Calculated properties

[r²SCAN+rVV10//rev-vdW-DF2] the reaction H2* → 2 H* on Si-terminated IrSi(011) (axes b < a < c) precovered with 12.7 H per nm², 1.57 nm² cell (remark: the same calculation in rev-vdW-DF2 missed its lab check on clean surfaces' barriers; DFT didn't follow the whole path; the clean surface's value is doubtful): change in apparent activation energy relative to the clean surface, both measured from the gas phase = -0.30 eV